Simulation summary

crystal & symmetry & theory & Al-site bond length averaged over the 6 nearest neighbours [Å] \\
\hline
monoclinic ScBi3Al2O9 & C2/m, #12 & PBEsol & 1.901 \\
Al6As3Sb2Bi & C2/m & r²SCAN & 2.775 \\
monoclinic Bi2AlS4I & C2/m, #12 & PBEsol & 2.462 \\
monoclinic PdAlF6 & C2/m, #12 & r²SCAN+rVV10 & 1.818 \\
monoclinic ordered In0.8Al0.2P0.4Sb0.6 & C2, #5 & PBEsol & 2.879 \\
monoclinic Al2Si2O7 & P21/c, #14 & r²SCAN & 2.035 \\
monoclinic In2Sc3AlN6 & Pm, #6 & r²SCAN & 2.161 \\
monoclinic GeAl2S4 & C2/m, #12 & r²SCAN & 2.434 \\
monoclinic Al5HfN6 & C2/m, #12 & r²SCAN & 2.056 \\
monoclinic AlSiTe3 & C2/m, #12 & r²SCAN+D3(BJ) & 2.831 \\
monoclinic AlScGe2O7 & C2, #5 & r²SCAN & 1.931 \\
monoclinic ordered Ba0.5Sr0.5AlF5 & C2, #5 & HSE06 & 1.837 \\